With ωB97M-V/SMD//B3LYP-D4, we obtain for the first intermediate in the aqueous cleavage of the Si-Si bond of SiH-Si at a corner of a ten-atom cage cut from silicon and capped with H, as on a (111) face (a cluster model of silicon) by HF2⁻ with NH4⁺ (3 further explicit waters, etchant at 1 mol/L, its parts already together, associative path; at this point: adduct) a WBI of the Si–Si bond to the leaving group of 0.96, a charge of the central Si in Knizia's intrinsic atomic orbital scheme of 0.39 e, an IAO-derived partial atomic charge on the Si being displaced of 0.20 e and a Si-F Wiberg bond order (new bond) of 0.27. Calculations on perovskite BaTiO3 with 4 Ba replaced by La and 4 Ti by Sc in a supercell of 8 formula units (one SQS cell, zero stress, Cc symmetry) with r2SCAN+rVV10 (remark: not checked against measurements) yield an avg. bond distance for Ba of 2.837 Å, a shortest Ba bond length of 2.619 Å, an effective coordination number of Ba of 10.5, a greatest distance of any Ba atom from its ideal site of 0.06 Å, an avg. bond distance for La of 2.640 Å and a shortest La bond length of 2.404 Å. Calculations on the O-Ga pair (O_As–Ga_As) in zincblende GaAs (space group F-43m, No. 216) (lowest-energy structure taken separately for each charge) with HSE06 (remark: the spin is unsure) yield a (+/0) defect level above the top of the valence band of 0.32 eV, a dε(+1/0)/dP, referenced to the VBM of -21 meV/GPa and a linear pressure coefficient of E_CBM − ε(+1/0) of 139 meV/GPa. Calculations on Zn at the Σ5 (310)[001] symmetric tilt grain boundary in bcc W (1.26 solute atoms per nm²) with r2SCAN (remark: this method missed its lab check) yield an impurity segregation energy at its preferred segregation site, relative to its preferred site in bulk tungsten (negative if bound) of -0.61 eV. Calculations on a parallel two-layer stack with HfSe2 (AbC) below and CdCl2 (BcA) above (atomic planes listed from the bottom, A/B/C for anions, layers strained to share one in-plane unit cell) with rev-vdW-DF2 with spin-orbit coupling (remark: not checked against measurements) yield a valence band maximum at the Γ point with respect to the top-surface vacuum level of -5.532 eV, a VBM weight on layer 1 from the bottom of 100 %, a VBM weight on layer 2 from the bottom of 0.00 %, a M-valley conduction band edge Ec relative to the vacuum level on the upper side of -5.121 eV, a share of the CBM partial charge density in layer 1 from the bottom of 100 % and a share of the CBM partial charge density in layer 2 from the bottom of 0.00 %. Calculations on a C atom (bonded to H, N and C; C-N 1.34 Å, C-C 1.41 Å) of intact adsorbed pyrrole on bare Ge(100), with buckled dimers (p(2×2)) (coverage 0.78 per nm²) with HSE06 ΔSCF on r2SCAN+rVV10 geometries (remark: less sure, as electrons probably drifted into a level that the hole pulls down) yield a C 1s binding energy (referenced to the vacuum level of the adsorbate-free surface, calibrated to one measured line) of 290.44 eV. Calculations on an O atom (bonded to 1 In and 3 Zn; 2.86 Å from the defect) at interstitial H (charge -1; as H on metal; nearest metals Zn at 1.5 Å, Zn at 1.8 Å, Zn at 2.1 Å, Zn at 2.7 Å and Zn at 3.1 Å) in amorphous indium zinc oxide with an atomic In:Zn ratio of 1:3 with r2SCAN (remark: not checked against measurements; a learned potential made the glass; usually not the lowest form at this charge; without the cell's charged background, about 0.2 eV higher per unit of positive charge; with the core hole its sign may differ) yield an initial-state O 1s core-level binding energy shift relative to the O average in the defect-free film of -0.17 eV and an initial-state O 1s core-level binding energy shift relative to the same atom in the defect-free structure of 0.06 eV. Calculations on a freestanding (011)-oriented Hf0.5Zr0.5O2 thin film 4 cation layers thick, cut from the ferroelectric orthorhombic Pca2_1 phase (c as the polar axis, Hf layers alternating with Zr layers, 37 Å² surface cell with 3 H2O added to each side and 1 H⁺ removed from the positive side and placed on the negative side) with r2SCAN+rVV10 (remark: not checked against measurements; some molecules are loosely bound and turn easily; sensitive to the arrangement of H) yield a vacuum level offset ΔE_vac (positive polar face minus negative polar face) of 0.26 eV. With HSE06 on r2SCAN+rVV10 geometries, we obtain for polar orthorhombic (Pca21) HfO2 with Se on 3.12% of the anion sites (stress-free, Hf32O62Se2 cell, lowest unconstrained path found for polarization reversal in 32 formula units) (remark: not checked against measurements; the path passes a structure below both polar states) a ferroelectric switching barrier of 30.6 meV per formula unit. With DD-PBE0 on HSE06 geometries, we obtain for B on Si's site next to interstitial F in zinc-blende SiGe (space group F-43m) (an ordered alloy, charge -1, spin 1/2, about C3v symmetry, nucleus: Si with 4 Ge at 2.40 to 2.41 Å, 3.83 Å from the atom with the most spin, mean of 3 alike) (remark: this charge is never the stable one; probably depends on the cell's size; rough, as it's sensitive to the k-mesh; the isotropic part lacks core polarization) a Fermi-contact hyperfine coupling a for silicon-29 of -9.50 MHz and a b(²⁹Si) (A∥ = a + 2b) of 0.13 MHz. With r2SCAN + T-matrix and Boltzmann transport, we obtain for interstitial N in zinc-blende BP (space group F-43m) (charge -1, no free-carrier scattering) (remark: this method missed its lab check on dopants that give free carriers; may not be converged in the phonon mesh; rough, as an atom is too loosely held to be harmonic) a κL at 300 K with 1 × 10¹⁷ defects/cm³ of 471 W m⁻¹ K⁻¹, a kL (300 K, defect conc. 1e18 cm⁻³) of 462 W m⁻¹ K⁻¹, a phonon contribution to the thermal conductivity at 300 K with 1 × 10¹⁹ defects per cm³ of 412 W m⁻¹ K⁻¹, a lattice heat conductivity for 1 × 10²⁰ defects per cubic centimetre at 300 K of 253 W m⁻¹ K⁻¹ and a kL (300 K, defect conc. 1e21 cm⁻³) of 96.8 W m⁻¹ K⁻¹. With HSE06, we obtain for the vacancy-S pair (V_In–S_P) in cubic InP (space group F-43m, No. 216) (charge 0, spin 1, about Cs symmetry, nucleus: In with 4 P at 2.55 to 2.57 Å, 2.55 Å from the atom with the most spin, mean of 2 alike) (remark: the ground state is unsure) an atomic spin population (Voronoi partitioning) of 0.006 electrons, an atomic s spin population ρs (PAW sphere) of -0.004 electrons, a p-orbital spin population in the atom's PAW sphere of -0.003 electrons and an integrated d spin density inside the atomic PAW sphere of 0.010 electrons. With RPBE//rev-vdW-DF2, we obtain for the reaction Ir(cod)(Cp)* → Ir(cyclo[CCH2CH2CHCHCH2CH2CH])(Cp)* + H* on Ir(111) precovered with 5.6 NH per nm² (1.61 nm² cell, cod: 1,5-cyclooctadiene) (remark: the layer has a lower arrangement that the search missed; the layer rearranges into a higher form than its reference, and a lower one may exist; the search may have missed a lower arrangement of the layer) a TS energy vs. gas-phase reactant of 2.34 eV. With HSE06, we obtain for Ge_Hf defect near the interface between amorphous HfO2 and the amorphous SiO2 beneath it (at a depth of 0.1 Å in amorphous HfO2 from interface 2, 7-fold coordinated by O) (remark: one site in one model) a M_tot (spin) for charge state +2 of 0.00 Bohr magnetons, a length of the shortest bond formed by the Ge atom, with O, charge state +2 of 1.720 Å and an IAO charge of the Ge atom, charge state +2 of 1.65 e. Calculations on dissociative ionization of gaseous ZrCl4(C2H4) to ZrCl4⁺ + C2H4 + 2e⁻ by electron impact with CCSD(T)//ωB97X-D3(BJ) (remark: not checked against measurements) yield a thermodynamic threshold energy at 0 K of 11.58 eV. With HISS + transition-state theory with a kT/h prefactor, we obtain for a near-interface V_N in a pseudomorphic Al0.25Ga0.75N/GaN(0001) heterostructure (6.2 Å into the GaN from interface 2, the N face, (000-1), of GaN against Al0.25Ga0.75N, total charge +2, reaction: H in the N vacancy → the vacancy + H on a nearby anion) (remark: one path at one site in one model; not checked against measurements) a log₁₀ of the forward reaction rate (s⁻¹) including zero-point energy at 125 °C of -21.0 and a log₁₀ of the forward reaction rate (s⁻¹) including zero-point energy at 400 °C of -6.9.